DFT results

formula & symmetry & method & product of λ and the phonons' mean square energy in r2SCAN [meV²] & logarithmic mean energy of the phonons that couple in r2SCAN [meV] \\
\hline
NdTh$_4$As$_5$ & No. 87 & r²SCAN & 71 & 13.4 \\